{"formula": "Ti2Hf", "sg": "P6/mmm, no. 191", "xc": "DFT-HSE06", "density of states within about 0.2 eV of the Fermi level [states/eV per atom]": 0.502, "mean Fermi velocity [10⁵ m/s]": 2.272}
{"formula": "Cu2Si", "sg": "R-3m, no. 166", "xc": "optB88-vdW", "computed band gap [eV]": 0.00}
{"formula": "AlGaZr", "sg": "Pmma, no. 51", "xc": "HISS", "density of states within about 0.2 eV of the Fermi level [states/eV per atom]": 0.229}
{"formula": "PtNiB2", "sg": "I-4m2, no. 119", "case": "at a pressure of 4.5 GPa", "xc": "DFT-r2SCAN", "lattice constant a [Å]": 3.612, "lattice constant c [Å]": 7.401, "density [g/cm³]": 9.473, "mean distance to the nearest neighbour [Å]": 1.874, "mean distance from the Ni site to its 4 nearest neighbours [Å]": 2.070}
{"formula": "Pt2NaS3", "sg": "R-3m, no. 166", "xc": "DFT-r2SCAN", "formation energy [eV per atom]": -0.75}
{"formula": "α-mercury(II) sulfide", "case": "(11-20)-plane biaxial strain: -1.6%", "xc": "SCAN0", "computed smallest direct gap [eV]": 3.100, "expt.": "unstrained HgS (cinnabar (alpha), P3121): band gap = 2.1 eV (direct)"}
{"formula": "zincblende cadmium monosulfide", "case": "(110)-plane biaxial strain: +1%", "xc": "DFT-r2SCAN", "lowest optical phonon at the zone centre (negative if imaginary) [cm⁻¹]": 224.4}
{"formula": "B3PSb2", "sg": "P3m1, no. 156", "xc": "DFT-r2SCAN", "volume [Å³ per atom]": 15.9}
{"formula": "AuPt3Ru2V2", "sg": "Fmmm, no. 69", "xc": "DFT-r2SCAN", "remark": "doubtful", "volume [Å³ per atom]": 14.6}
{"formula": "Zn4CuRuLa2", "sg": "Amm2, no. 38", "xc": "vdW-DF-cx", "remark": "doubtful: it includes the strain energy of another functional's geometry", "formation energy [eV per atom]": -0.27}
{"formula": "Cd2SSe", "sg": "I41/amd", "case": "at 2 GPa", "xc": "SevenNet-l3i5 (machine-learned potential)", "volume [Å³ per atom]": 21.7}
{"formula": "SnHgAg2S2Se2", "sg": "Fmm2, no. 42", "case": "(001)-plane biaxial strain: -1.2%", "xc": "PET-OMAD-S (machine-learned potential)", "energy relative to the unstrained cell [meV/atom]": 0.986, "mean in-plane stress, positive in tension [GPa]": -0.517}
{"formula": "Zr2HfN", "sg": "C2, no. 5", "xc": "DFT-PBEsol", "volume [Å³ per atom]": 17.5}
{"formula": "TlYGeBr6", "sg": "P312, no. 149", "xc": "DFT (LDA)", "volume [Å³ per atom]": 32.1}
{"formula": "SnHgAsSb", "sg": "I212121, no. 24", "xc": "DFT-PBEsol", "formation energy [eV per atom]": 0.04}
{"formula": "In2Zn2Ag2TeSe5", "sg": "P1, no. 1", "xc": "DFT-HSE06", "computed band gap [eV]": 0.95}
{"formula": "LiYTe2", "sg": "P-3m1", "xc": "SG4", "bulk modulus [GPa]": 35}
{"formula": "Cu2LaBaGe2", "sg": "P4mm, no. 99", "xc": "DFT-PBEsol", "lowest optical phonon at the zone centre (negative if imaginary) [cm⁻¹]": 61.72, "resistivity from phonons at 300 K (in the basal plane) [μΩ cm]": 37.63, "resistivity from phonons at 300 K (along c) [μΩ cm]": 307.1, "electron-phonon coupling constant λ": 0.341, "electrons' mean free path at 300 K [nm]": 5.785}
{"formula": "PtTa", "sg": "P4/mmm, no. 123", "xc": "DFT-PBEsol", "remark": "without LO-TO splitting", "highest zone-center phonon [cm⁻¹]": 162}
{"formula": "niobium monoselenide", "sg": "P-6m2, no. 187", "xc": "MS-PBEl", "volume [Å³ per atom]": 17.6}
{"formula": "ScKTe2", "sg": "P63/mmc, no. 194", "xc": "BEEF-vdW", "remark": "without LO-TO splitting", "highest zone-center phonon [cm⁻¹]": 227}
{"formula": "BaSr2ZnSi2O8", "sg": "P-3m1", "case": "-2.25% biaxial strain in the (11-20) plane, other dimensions held", "xc": "DFT-r2SCAN", "mean distance to the nearest neighbour [Å]": 1.826, "shortest distance from O to its first shell of neighbours [Å]": 1.588, "longest distance from O to its first shell of neighbours [Å]": 1.634}
{"formula": "polar orthorhombic hafnium(IV) oxide", "sg": "Pca21, no. 29", "case": "-3% uniaxial deformation along [010]", "xc": "PET-MAD-S 1.6 (machine-learned potential)", "mean lattice thermal conductivity at 300 K [W/(m K)]": 11.82, "mean lattice thermal conductivity at 300 K with a single isotope of each element [W/(m K)]": 11.86, "expt.": "unstrained HfO2 (phase not stated): thermal conductivity = 1.67 W/(m K) (311 K)"}
{"formula": "HfCuSi2", "sg": "P4/nmm", "case": "-1.2% biaxial strain in the (001) plane", "xc": "DFT-r2SCAN", "strain normal to the (001) plane [%]": 1.239}